Computed values

* the reaction Ir(acac)(CO)2* → Ir(acac)(CO)* + CO* on Ir(211) precovered with 4.4 Al per nm², 1.82 nm² cell, acac: acetylacetonate: harmonic transition-state theory on r2SCAN+rVV10//rev-vdW-DF2 (remark: the same calculation in rev-vdW-DF2 missed its lab check on clean surfaces' barriers; an adsorbed state may be short-lived; only an estimate, as no saddle converged; may be too fast, as any rise to the separated fragments isn't counted) base-10 logarithm of the forward reaction rate constant in s⁻¹ at 200 °C 2.5, base-10 logarithm of the forward reaction rate constant in s⁻¹ at 300 °C 4.1, base-10 logarithm of the forward reaction rate constant in s⁻¹ at 400 °C 5.3
* reaction Rh(hfac)(CO)2* → Rh(CF3C(O)CC(CF3)O)(CO)2* + H* on Rh(211) precovered with 10.1 H per nm², 1.78 nm² cell, hfac: hexafluoroacetylacetonate: harmonic transition-state theory on optB88-vdW//rev-vdW-DF2 (remark: the same calculation in rev-vdW-DF2 missed its lab check on clean surfaces' barriers; the barrier may be far too high, as the path may not begin at the reactant's lowest pose; may be too fast, as any rise to the separated fragments isn't counted) base-10 logarithm of the forward reaction rate constant in s⁻¹ at 200 °C 2.2, base-10 logarithm of the forward reaction rate constant in s⁻¹ at 300 °C 4.3, base-10 logarithm of the forward reaction rate constant in s⁻¹ at 400 °C 5.7, base-10 logarithm of the reaction probability per incident gas molecule at 300 °C, if not blocked by the layer 0.0
* *Al(CH3)2Cl2 + *Cu → *Al(CH3)Cl2 + *Cu(CH3) on CuAl2(101) (θ phase, Al/Cu-terminated): harmonic transition-state theory on optB88-vdW//rev-vdW-DF2 (remark: the same calculation in rev-vdW-DF2 missed its lab check on barriers; a lower path, on which other bonds change too, may exist) log10 of the forward reaction rate per site in s⁻¹ at unit coverages and 200 °C 1.1, log10 of the forward reaction rate per site in s⁻¹ at unit coverages and 300 °C 3.2, log10 of the forward reaction rate per site in s⁻¹ at unit coverages and 400 °C 4.7, log10(k_rev/s⁻¹) at 300 °C, per site at unit coverages 3.5
* the reaction Al(C2H5)Cl2* → AlCl2* + C2H5* on Al-terminated D023-ZrAl3(110): harmonic transition-state theory on optB88-vdW//rev-vdW-DF2 (remark: the same calculation in rev-vdW-DF2 missed its lab check on barriers; no saddle was found on the path) base-10 logarithm of the forward reaction rate constant in s⁻¹ at 200 °C 9.0, base-10 logarithm of the forward reaction rate constant in s⁻¹ at 300 °C 9.7, base-10 logarithm of the forward reaction rate constant in s⁻¹ at 400 °C 10.3, log10(k_rev/s⁻¹) at 300 °C, per site at unit coverages 11.6, log10 of the probability of reaction per surface impingement from the gas at 300 °C 0.0
* HCOOH* → HCO* + OH* on (CH3)3CN/Mo(110) ((CH3)3CN precoverage = 1.7 nm⁻²), 1.75 nm² of surface per periodic cell: harmonic transition-state theory on RPBE//rev-vdW-DF2 base-10 logarithm of the forward reaction rate constant in s⁻¹ at 200 °C 10.6, base-10 logarithm of the forward reaction rate constant in s⁻¹ at 300 °C 11.1, base-10 logarithm of the forward reaction rate constant in s⁻¹ at 400 °C 11.4, log10(k_rev/s⁻¹) at 300 °C, per site at unit coverages -2.6
* reaction Rh(acac)2* + H* → Rh(acac)* + Hacac* on Al/Rh-terminated RhAl(110), Hacac: acetylacetone (enol), acac: acetylacetonate: harmonic transition-state theory on r2SCAN+rVV10//rev-vdW-DF2 (remark: the same calculation in rev-vdW-DF2 missed its lab check on barriers; the saddle is only one stage's, and another may be higher; a lower path, on which other bonds change too, may exist; the barrier may be far too high, as the path may not begin at the reactant's lowest pose; DFT didn't follow the whole path) log10 of the forward reaction rate per site in s⁻¹ at unit coverages and 300 °C -2.6, log10 of the forward reaction rate per site in s⁻¹ at unit coverages and 400 °C -0.1, log10(k_rev/s⁻¹) at 300 °C, per site at unit coverages 2.0
* TiSi2(131) surface step CH3CH2CH2CH3(ad) → CH3CH2CH2CH2(ad) + H(ad) (Strukturbericht C54, Si/Ti-terminated, cell edges a < b < c): harmonic transition-state theory on r2SCAN+rVV10//rev-vdW-DF2 (remark: the same calculation in rev-vdW-DF2 missed its lab check on barriers; the barrier may be too low, as DFT didn't follow the whole path) base-10 logarithm of the forward reaction rate constant in s⁻¹ at 200 °C 4.8, base-10 logarithm of the forward reaction rate constant in s⁻¹ at 300 °C 6.2, base-10 logarithm of the forward reaction rate constant in s⁻¹ at 400 °C 7.1, log10(k_rev/s⁻¹) at 300 °C, per site at unit coverages 7.8, log10 of the probability of reaction per surface impingement from the gas at 300 °C -3.5
* adsorbed SiH2I2 → adsorbed SiHI2 + adsorbed H on Ni/Si-terminated NiSi(111) bearing 1.3 iPr-amd ligands per nm², 1.54 nm² cell, iPr-amd: N,N'-diisopropylacetamidinate: harmonic transition-state theory on rev-vdW-DF2 (remark: this method missed its lab check on clean surfaces' barriers; an adsorbed state may be short-lived) base-10 logarithm of the forward reaction rate constant in s⁻¹ at 200 °C 11.3, base-10 logarithm of the forward reaction rate constant in s⁻¹ at 300 °C 11.4, base-10 logarithm of the forward reaction rate constant in s⁻¹ at 400 °C 11.5
* MoSi2(110) surface step SiF3CH3(a) → SiF2CH3(a) + F(a) (tetragonal phase, Mo/Si-terminated): harmonic transition-state theory on RPBE//rev-vdW-DF2 (remark: DFT didn't follow the whole path; the reactant is unbound in this method, so this means little) base-10 logarithm of the forward reaction rate constant in s⁻¹ at 200 °C 2.4, base-10 logarithm of the forward reaction rate constant in s⁻¹ at 300 °C 4.2, base-10 logarithm of the forward reaction rate constant in s⁻¹ at 400 °C 5.4
* reaction Al(CH3CH(CH2)CH3)(MeCp)* → Al(CH3CH(CH2)CH3)* + (MeCp)* on Al/Sc-terminated Al3Sc(111): harmonic transition-state theory on rev-vdW-DF2 (remark: this method missed its lab check on barriers; no saddle, as the path falls straight to the products) base-10 logarithm of the forward reaction rate constant in s⁻¹ at 200 °C 10.6, base-10 logarithm of the forward reaction rate constant in s⁻¹ at 300 °C 10.9, base-10 logarithm of the forward reaction rate constant in s⁻¹ at 400 °C 11.0, log10(k_rev/s⁻¹) at 300 °C, per site at unit coverages 3.5
* the reaction SiH(CH3)3* → Si(CH3)3* + H* on Ru(0001) precovered with 2.5 acac per nm², 1.59 nm² cell, acac: acetylacetonate: harmonic transition-state theory on optB88-vdW//rev-vdW-DF2 (remark: the same calculation in rev-vdW-DF2 missed its lab check on clean surfaces' barriers; the barrier may be far too high, as the top wasn't joined to the reactant; no saddle, as the path falls straight to the products; may be too fast, as any rise to the separated fragments isn't counted) base-10 logarithm of the forward reaction rate constant in s⁻¹ at 200 °C 8.5, base-10 logarithm of the forward reaction rate constant in s⁻¹ at 300 °C 9.0, base-10 logarithm of the forward reaction rate constant in s⁻¹ at 400 °C 9.4
* conversion of adsorbed Hf(NH3)I to adsorbed Hf(NH2)(HI) on the Hf/N-terminated HfN(100) surface: harmonic transition-state theory on optB88-vdW//rev-vdW-DF2 (remark: the same calculation in rev-vdW-DF2 missed its lab check on barriers; probably too high; only an estimate, as no saddle converged; a reactant or product has no intact minimum) base-10 logarithm of the forward reaction rate constant in s⁻¹ at 200 °C 4.7, base-10 logarithm of the forward reaction rate constant in s⁻¹ at 300 °C 6.1, base-10 logarithm of the forward reaction rate constant in s⁻¹ at 400 °C 7.1
* reaction Ru(acac)2(CO)2* → Ru(acac)2(CO)* + CO* on Al-terminated RuAl(100) precovered with 4.3 C2H5 per nm², 1.61 nm² cell, acac: acetylacetonate: harmonic transition-state theory on r2SCAN+rVV10//rev-vdW-DF2 (remark: the same calculation in rev-vdW-DF2 missed its lab check on clean surfaces' barriers; may be too fast, as any rise to the separated fragments isn't counted) base-10 logarithm of the forward reaction rate constant in s⁻¹ at 200 °C -11.9, base-10 logarithm of the forward reaction rate constant in s⁻¹ at 300 °C -7.6, base-10 logarithm of the forward reaction rate constant in s⁻¹ at 400 °C -4.6, base-10 logarithm of the reaction probability per incident gas molecule at 300 °C, if not blocked by the layer -14.7
* the reaction Al(CH3CH(CH2)CH3)2(Cp)* → Al(CH3CH(CH2)CH3)(Cp)* + CH3CH(CH2)CH3* on Al/Cu-terminated η2-CuAl(001) (axes b < c < a): harmonic transition-state theory on r2SCAN+rVV10//rev-vdW-DF2 (remark: the same calculation in rev-vdW-DF2 missed its lab check on barriers; an adsorbate's ring lies on the surface, and has nearly left its metal) base-10 logarithm of the forward reaction rate constant in s⁻¹ at 200 °C 12.2, base-10 logarithm of the forward reaction rate constant in s⁻¹ at 300 °C 12.5, base-10 logarithm of the forward reaction rate constant in s⁻¹ at 400 °C 12.7
* reaction AlH3(N(CH3)3)* → AlH3* + N(CH3)3* on Al/Ni-terminated NiAl(110) precovered with 2.4 dmap per nm², 1.64 nm² cell, dmap: 1-dimethylamino-2-propoxide: harmonic transition-state theory on r2SCAN+rVV10//rev-vdW-DF2 (remark: the same calculation in rev-vdW-DF2 missed its lab check on clean surfaces' barriers; the layer has a lower arrangement that the search missed; the barrier may be far too high, as the path may not begin at the reactant's lowest pose; may be too fast, as any rise to the separated fragments isn't counted) base-10 logarithm of the forward reaction rate constant in s⁻¹ at 200 °C 4.7, base-10 logarithm of the forward reaction rate constant in s⁻¹ at 300 °C 6.1, base-10 logarithm of the forward reaction rate constant in s⁻¹ at 400 °C 7.1
* CH3CH2CCHCCHCH* dissociation into CHCHCCHC* and C2H5* on the Co/Si-terminated CoSi2(110) surface: harmonic transition-state theory on optB88-vdW//rev-vdW-DF2 (remark: the same calculation in rev-vdW-DF2 missed its lab check on barriers) base-10 logarithm of the forward reaction rate constant in s⁻¹ at 200 °C -2.2, base-10 logarithm of the forward reaction rate constant in s⁻¹ at 300 °C 0.4, base-10 logarithm of the forward reaction rate constant in s⁻¹ at 400 °C 2.3, log10(k_rev/s⁻¹) at 300 °C, per site at unit coverages 5.1